Computed values

tetragonal SnPt5Sb [P4/mmm, tetragonal], neutral Pt-site vacancy (V_Pt)
functional: r²SCAN with the RPA's correction
RPA-corrected E_f(V_Pt): 0.38 eV

orthorhombic Be2Pt3Nd [Cmmm, orthorhombic], neutral Pt-site vacancy (V_Pt)
functional: r²SCAN with the RPA's correction
RPA-corrected E_f(V_Pt): 1.99 eV

TiPt5Ge [P4/mmm], neutral Pt vacancy
functional: r²SCAN with the RPA's correction
RPA-corrected E_f(V_Pt): 1.91 eV